Calculated properties

r²SCAN predicts that CaGaB<sub>3</sub>O<sub>7</sub> (space group Cmme, No. 67) has a density of 4.02 g/cm³, an energy above competing phases of 4 meV/atom and a cohesive energy of 6.31 eV/atom.
r²SCAN predicts that a (111) slab of Ta<sub>3</sub>Ge (space group Cmcm, No. 63) has a work function of 3.59 eV.
HSE gives Cs2P4O11 (space group P21212) a calculated band gap of 6.60 eV.
Boltzmann equation in PET-MAD, on a structure that the potential relaxed and DFT didn't predicts that MgAlSbTe (space group R3m, No. 160) (temperature: 300) has a mean lattice thermal conductivity at 300 K by the Boltzmann equation in a learned potential of 18.96 W/(m K), a lattice thermal conductivity in its best direction at 300 K by the Boltzmann equation in a learned potential of 21.11 W/(m K), a lattice thermal conductivity in its worst direction at 300 K by the Boltzmann equation in a learned potential of 14.66 W/(m K), a ratio of the best direction's lattice thermal conductivity to the worst's at 300 K by the Boltzmann equation in a learned potential of 1.44, a mean lattice thermal conductivity with one isotope of each element at 300 K by the Boltzmann equation in a learned potential of 20.01 W/(m K) and a mean width of the phonons, as a share of their frequency, at 300 K by the Boltzmann equation in a learned potential of 0.45 %.
r2SCAN, static, by perturbation theory gives defect chalcopyrite HgAl<sub>2</sub>Te<sub>4</sub> a powder-averaged static d of 64.58 pm/V and a largest static d for like polarisations of 88.23 pm/V.
r²SCAN gives MgSi(BO<sub>3</sub>)<sub>2</sub> (space group R-3, No. 148) a bulk modulus of 179 GPa.
r²SCAN gives HgGaAsCl<sub>2</sub> (space group Fddd, No. 70) a volume of 27.8 Å³ per atom.
r2SCAN+U predicts that VSiO<sub>3</sub> (space group R-3, No. 148) has a density of 4.61 g/cm³ and an energy above competing phases of 110 meV/atom.
phonons alone in r2SCAN, at 300 K predicts that VCr<sub>3</sub>B<sub>8</sub> (space group Pm, No. 6) (spin-orbit: if heavy) has a phonon-limited resistivity at 300 K in r2SCAN, with any correction for spin-orbit coupling of 15.07 μΩ cm and a mean free path of electrons at 300 K in r2SCAN, with any correction for spin-orbit coupling of 7.8 nm.
r²SCAN gives NaAs (space group P4/mmm, No. 123) a least plasma energy over polarisations of 2.74 eV, a ratio of the second-greatest to the greatest of the three principal plasma energies of 1, a share of sunlight that a flat surface absorbs of 27 %, a transmittance of daylight through a film 10 nm thick of 66 %, a plasmonic quality −ε1/ε2 at 555 nm of 12.96 and a reflectance at 555 nm of 70 %.
r²SCAN gives iron tetraboride (FeB<sub>4</sub>) (space group Pnnm, No. 58) (remark: the magnetic order is undecided) a largest atomic moment of 0.13 μB, a magnetisation of 0.06 T, a size of the spin polarisation at Fermi level of 58 % and a lead of parallel spins over the best other order of 2 meV per magnetic atom.
HSE gives CaB<sub>6</sub>O<sub>4</sub>N<sub>4</sub> (space group C2/c, No. 15) a formation energy of -2.00 eV per atom.
r²SCAN predicts that Mn3Ge (space group Cmcm) (remark: the magnetic order is undecided) has a largest atomic moment of 3.76 μB, a magnetisation of 0.00 T and a size of the spin polarisation at Fermi level of 0.00 %. In the lab, Mn3Ge (D0_22, I4/mmm) shows a saturation magnetisation of 0.09 T (298 K). In the lab, Mn3Ge (hexagonal, P63/mmc) shows an ordered moment of 2 μB (for Mn, neutron diffraction).
DD-RSH-CAM predicts that diboron trioxide (B<sub>2</sub>O<sub>3</sub>) (space group Pbcn, No. 60) has a calculated band gap of 12.89 eV. In experiments on B2O3 (amorphous), the optical gap is 7.2 eV.
r2SCAN+rVV10 gives a (201) slab of CsRbTlAsTe<sub>3</sub> (space group P2<sub>1</sub>3, No. 198) a surface energy of 0.28 J/m².
HSE gives Sc4C3 (space group I-43d) a calculated band gap of 1.01 eV.
r²SCAN gives Cs2SnP2 (space group Ibam) a net magnetic moment of 0.00 μB per atom.
r²SCAN predicts that LiSc2Cu (space group F-43m) has a mean ε2 of the transitions between bands from 800 to 2500 nm of 51.7, a mean absorption of a small sphere in water from 700 to 1350 nm of 3.5 μm² per μm³ and a mean absorption of a small sphere in water from 400 to 700 nm of 21.4 μm² per μm³.
r2SCAN+rVV10 gives the (211) surface of CaCdSi (space group F-43m) (remark: may be polar) a surface energy of 1.06 J/m².
r²SCAN predicts that Cu<sub>7</sub>S<sub>3</sub>Cl<sub>4</sub> (space group Cm, No. 8) has a volume of 18.7 Å³ per atom.
r²SCAN predicts that the (10-18) surface of MgTi4GeN4 (space group P63/mmc) has a surface energy of 2.15 J/m².
r²SCAN gives NaMg7V2O9F (space group P4/mmm) a formation energy of -2.78 eV per atom.
r²SCAN predicts that a (10-11) slab of Y<sub>2</sub>TeO<sub>6</sub> (space group P321, No. 150) (remark: may be polar) has a surface energy of 1.35 J/m².
r2SCAN+U predicts that magnesium metavanadate (MgV<sub>2</sub>O<sub>6</sub>) (space group C2/c, No. 15) has a formation energy of -2.50 eV per atom. When MgV2O6 (C2/m) is measured, the formation enthalpy is -2200.5 kJ/mol (298 K).
r²SCAN gives a (10-4) slab of Mn<sub>2</sub>FeC (space group P2<sub>1</sub>/c, No. 14) a work function of 4.71 eV.
HSE gives PbGeSe<sub>2</sub> (space group R3m, No. 160) a calculated least direct gap of 0.67 eV.
r2SCAN+U predicts that Cs<sub>3</sub>CoO<sub>4</sub> (space group P2<sub>1</sub>3, No. 198) has a calculated band gap of 1.78 eV.
harmonic phonons (r2SCAN, with PBEsol+U's Born charges) gives RaRuO<sub>4</sub> (space group Pnma, No. 62) a lowest optical phonon at Γ (negative if imaginary) by r2SCAN of -54 cm⁻¹, a highest phonon at Γ without the LO shift by r2SCAN of 860 cm⁻¹, a lowest phonon among the waves that double the cell (negative if imaginary) by r2SCAN of -44 cm⁻¹, a most imaginary phonon (negative, or 0 if there is none) by r2SCAN of -54 cm⁻¹ and a top of the phonon spectrum by r2SCAN of 866 cm⁻¹.
r²SCAN gives Sr<sub>4</sub>TiNb<sub>3</sub>O<sub>12</sub> (space group P4/mmm, No. 123) a least plasma energy over polarisations of 3.71 eV, a ratio of the second-greatest to the greatest of the three principal plasma energies of 1, a share of sunlight that a flat surface absorbs of 43 %, a transmittance of daylight through a film 10 nm thick of 98 %, a plasmonic quality −ε1/ε2 at 633 nm of 1.29 and a reflectance at 633 nm of 55 %.
r²SCAN gives CaHg<sub>3</sub>BrF (space group P4/nmm, No. 129) a formation energy of -1.63 eV per atom.
AMSET without the carriers' screening of phonons (r2SCAN's bands fitted to HSE06's, with spin-orbit coupling) gives Cd<sub>4</sub>BeSe<sub>5</sub> (space group I-4, No. 82) a mobility of electrons at 600 K by AMSET of 121 cm²/(V s), a peak power factor with electrons at 600 K by AMSET of 3.9 μW/(cm K²), a Seebeck coefficient with 10¹⁹ electrons per cm³ at 600 K by AMSET of -158 μV/K, a peak figure of merit with electrons at 600 K for an assumed lattice of 0.19, a mobility of electrons at 600 K by AMSET along the second-best axis of 121 cm²/(V s) and a rate at which polar phonons scatter electrons in the pure crystal at 600 K of 90.5 per ps.
DFT-LDA gives a (111) slab of pyrite-type iron diselenide (NSP calculation) a surface energy of 1.35 J/m².